We ran r2SCAN ΔSCF on r2SCAN+rVV10 geometries on a Si atom (in C6H18N3Si; bonded to 3 N, and to O of the surface) of reacted SiH(NMe2)3 (split into C6H18N3Si (on O) and H (on Ga)) on a-InGaZnO4 functionalized with OH at 6.9 groups/nm² (adsorbed at a surface density of 0.86 × 10¹⁴ per cm²) (remark: not checked against measurements; one small patch, and a learned potential made the glass; the surface is metastable, as it has a lower form; other products may be lower) and found that its core-level Si 2p3/2 binding-energy shift (relative to Si bonded to H and 3 N in gaseous SiH(NMe2)3) is 0.25 eV, its initial-state part of the Si 2p3/2 shift (relative to Si bonded to H and 3 N in gaseous SiH(NMe2)3) is 1.18 eV and its final-state (screening) part of the Si 2p3/2 shift (relative to Si bonded to H and 3 N in gaseous SiH(NMe2)3) is -0.93 eV.
We ran r2SCAN ΔSCF on r2SCAN+rVV10 geometries on a Si atom (bonded to 4 O, and to Mo of the surface) of intact adsorbed Si(OEt)4 on bare Mo(110) (coverage 0.89 per nm²) (remark: not checked against measurements; partly dissociated, with a bond stretched by over 18%) and found that its core-level Si 2p3/2 binding-energy shift (relative to Si bonded to 4 O in gaseous Si(OEt)4, after adding the adsorbate-free surface's work function) is -1.30 eV, its initial-state part of the Si 2p3/2 shift (relative to Si bonded to 4 O in gaseous Si(OEt)4, after adding the adsorbate-free surface's work function) is 1.68 eV and its final-state (screening) part of the Si 2p3/2 shift (relative to Si bonded to 4 O in gaseous Si(OEt)4, after adding the adsorbate-free surface's work function) is -2.98 eV.